Computed values

At the DFT (r2SCAN) level, Be1 Ga2 S4 (I-4) shows an E_f of -0.9 eV atom⁻¹.